First-principles data

[harmonic transition-state theory on rev-vdW-DF2] *SiFCH3 decomposition to *CH3 + *SiF over the Ni/Si-terminated (010) facet of NiSi (lattice constants b < a < c) (remark: this method missed its lab check on barriers): log10 of the forward rate constant in s⁻¹ (200 °C) = 6.5, log10 of the forward rate constant in s⁻¹ (300 °C) = 7.4, log10 of the forward rate constant in s⁻¹ (400 °C) = 8.1, log10 of the backward rate constant in s⁻¹ (300 °C, per site at unit coverages) = 4.2